{"formula": "cubic indium arsenide", "sg": "#216", "case": "+2% axial strain along [111] at fixed cross-section", "xc": "HSEsol", "calculated direct band gap [eV]": 0.200, "experiment": "unstrained InAs (cubic, F-43m): band gap 0.36 eV (300 K)"}
{"formula": "HfSi5N8", "sg": "I-4", "xc": "PBEsol", "remark": "doubtful: it includes the strain energy of another functional's geometry", "enthalpy of formation [eV/atom]": -1.05}
{"formula": "ordered Na0.5Li0.5LaTi2O6", "sg": "#1", "xc": "r2SCAN", "calculated direct band gap [eV]": 2.735}
{"formula": "NaCl-type ytterbium monoselenide", "case": "under biaxial strain of +3% in the (001) plane", "xc": "PBEsol", "static dielectric constant ε_0": 13.5}
{"formula": "TiTa2V5C4", "sg": "#156", "case": "under biaxial strain of -3% in the (0001) plane", "xc": "PBE", "DOS within ~0.4 eV of E_F [states/eV per atom]": 0.585, "strain energy per atom [meV atom⁻¹]": 35.23, "average of the two in-plane principal stresses (tension taken as positive) [GPa]": -16.68}
{"formula": "ordered Ga0.5Al0.5Sb", "sg": "#156", "case": "under biaxial strain of -1% in the (11-20) plane", "xc": "B3LYP", "calculated band gap [eV]": 1.19}
{"formula": "CrZrHfN3", "sg": "#156", "case": "at the lattice parameters of CrTiHfN3", "xc": "PBEsol", "average nearest-neighbor distance ⟨d_NN⟩ [angstrom]": 2.103, "mean Zr-site bond distance (CN = 6) [angstrom]": 2.208}
{"formula": "LiTlSnSb2", "sg": "#115", "xc": "WC", "DOS within ~0.2 eV of E_F [states/eV per atom]": 0.300}
{"formula": "ordered Cd0.5Zn0.5Te", "sg": "#156", "xc": "PBE+D3(BJ)", "electron effective mass m* [m0]": 0.07}
{"formula": "ordered Sb2Se0.5Te2.5", "sg": "#166", "xc": "r²SCAN+rVV10", "remark": "doubtful: it includes the strain energy of another functional's geometry", "enthalpy of formation [eV/atom]": -0.16}
{"formula": "Si3As4", "sg": "#215", "xc": "LDA", "electron effective mass m* [m0]": 0.27}
{"formula": "ZrAg5Sn2", "sg": "#25", "case": "under biaxial strain of +1% in the (100) plane", "xc": "PBEsol", "DOS within ~0.2 eV of E_F [states/eV per atom]": 0.445, "strain energy per atom [meV atom⁻¹]": 1.815, "average of the two in-plane principal stresses (tension taken as positive) [GPa]": 1.481}